Compound, System, Functional, Remark, Mean polar displacement of Ti along a [Å], Mean polar displacement of Ti along b [Å], Mean polar displacement of Ti along c [Å]
Ruddlesden-Popper Sr5Ti4O13 with 4 Ba for Sr in 2 formula units, "lowest arrangement found, stress-free, space group Fmm2, the ideal Ruddlesden-Popper cell's axes a ≤ b", r²SCAN+rVV10, not checked against measurements; functionals disagree on how polar it is; includes local shifts around the defects, 0.046, 0.046, 0.000